DFT results

Formula; Symmetry; Case; Method; Remark; Result
WZn2MgN4(100) surface; I-42m; 7.0 Å thick film; DFT-HSE06; -; calculated minimum vertical band gap 1.003 eV
Ni6Ti3Hf2Mg; Immm; -; DFT-PBEsol; -; "density of states within about 0.4 eV of the Fermi energy 0.934 states/eV per atom; ΔE_mix vs. Immm MgTi5Ni6 and Immm MgHf5Ni6 0.072 meV/atom"
YNiAu; P21/c; Ag substituting for Au, 1 in 8; r2SCAN+SOC; -; density of states within about 0.4 eV of the Fermi energy 0.638 states/eV per atom
PtRhSr4; C2/c; -; DFT-r2SCAN; -; cell volume per atom 32 Å³/atom
Ga2RaSiSe6; P1; neutral copper interstitial, vs. pure elements, 30 atoms/cell; PET-MAD-S 1.6 (machine-learned potential); -; energy of formation 1.3 eV
Pb5HgTe6; C2/m; -; GAM; -; calculated E_gap (HOMO-LUMO) 0.000 eV
BaPd6Sb4; P-6m2; As substituting for Sb (9-fold site), 1 in 12; r2SCAN-L; doubtful: it includes the strain energy of another functional's geometry; substitutional energy 0.4 eV
Ga2In3As4Sb; Cm; neutral gallium-on-indium antisite (site 2 of 3), vs. pure elements, 30 atoms/cell; DFT-PBEsol; -; energy of formation -0.1 eV
zinc-blende GaN; F-43m; Cr substituting for Ga, 3.7% Cr; DFT-PBEsol; -; "net spin magnetic moment per cell 2.926 μ_B; highest spin moment of any atom 2.216 μ_B"
Al5Ag3; P1; -; DFT-r2SCAN; -; "lattice parameter along the a axis 2.923 Å; length of lattice vector b 5.017 Å; unit-cell edge length c 9.071 Å"
Y12In3Al; P4/mmm; Zn substituting for In (site 2 of 2), 1 in 6; DFT-HSE06; -; density of states within about 0.4 eV of the Fermi energy 1.049 states/eV per atom
rock-salt ScS; Fm-3m; C substituting for S, 1 in 16; MACE-MPA-0 (machine-learned potential); -; substitutional energy 1.6 eV